Computed values

formula & space group & case & theory & remark & result \\
\hline
Ta(110) & Im-3m & thickness t = 13.9 Å & RPBE & - & mean density of states in a window of roughly ±0.2 eV centred on EF 1.226 states/eV per atom \\
In5N2As3 & R3m & - & DFT-PBEsol & - & mean density of states in a window of roughly ±0.2 eV centred on EF 0.151 states/eV per atom \\
RuNi3(100) & Pmmn & thickness t = 8.2 Å & optB88-vdW & - & mean density of states in a window of roughly ±0.2 eV centred on EF 1.739 states/eV per atom \\
PtPd(110) & I41/amd & thickness t = 8.4 Å & DFT-PBE & - & mean density of states in a window of roughly ±0.2 eV centred on EF 2.139 states/eV per atom \\
FeCoNi(100) & I4mm & thickness t = 6.1 Å & BLYP & - & mean density of states in a window of roughly ±0.2 eV centred on EF 0.995 states/eV per atom; spin polarization near the Fermi level -67.98 %; maximum atom-resolved spin moment 2.949 μB \\
PtNiSi2(100) & Pmn21 & thickness t = 5.3 Å & DFT-PBE & - & mean density of states in a window of roughly ±0.2 eV centred on EF 0.465 states/eV per atom \\
ε-Ag3Sn(100) & - & thickness t = 9.6 Å & DFT-r2SCAN & - & mean density of states in a window of roughly ±0.2 eV centred on EF 0.264 states/eV per atom \\
AuAg & Pmmn & - & DFT-PBE & - & mean density of states in a window of roughly ±0.2 eV centred on EF 0.294 states/eV per atom \\
PdAg3 & I4/mmm & - & DFT (LDA) & - & mean density of states in a window of roughly ±0.2 eV centred on EF 0.296 states/eV per atom; mean magnitude of the group velocity on the Fermi surface 9.856 10⁵ m/s \\
anti-CdI2-type Ti2O(10-10) & - & thickness t = 7.7 Å & DFT (LDA) & - & mean density of states in a window of roughly ±0.2 eV centred on EF 1.439 states/eV per atom \\
IrCo2Ni & P21/m & - & DFT-PBE & - & mean density of states in a window of roughly ±0.2 eV centred on EF 1.217 states/eV per atom; spin polarization near the Fermi level -33.18 %; maximum atom-resolved spin moment 1.853 μB \\
fct CoPt(101) & - & thickness t = 13.1 Å & DFT-PBE & - & mean density of states in a window of roughly ±0.2 eV centred on EF 1.193 states/eV per atom; spin polarization near the Fermi level -67.88 %; maximum atom-resolved spin moment 1.960 μB \\
Cd2SSe(11-20) & R-3m & thickness t = 5.9 Å & DFT-PBEsol & doubtful & mean density of states in a window of roughly ±0.2 eV centred on EF 0.385 states/eV per atom \\
W2MoSi6 & Immm & (001) surface, 19.4 Å film & DFT (LDA) & - & mean density of states in a window of roughly ±0.2 eV centred on EF 0.348 states/eV per atom \\
TaNbC2(110) & P4/mmm & thickness t = 11.1 Å & DFT (LDA) & - & mean density of states in a window of roughly ±0.2 eV centred on EF 0.347 states/eV per atom \\
Ti3Co2NiSi3 & Amm2 & - & DFT-PBEsol & - & mean density of states in a window of roughly ±0.2 eV centred on EF 0.747 states/eV per atom \\